[r2SCAN+rVV10] rhombohedral K4Ce3AcSe8 (space group R-3m): Ce–Se nearest-neighbor distance = 3.00 Å, Ac–Se nearest-neighbor distance = 3.09 Å, K–Se nearest-neighbor distance = 3.27 Å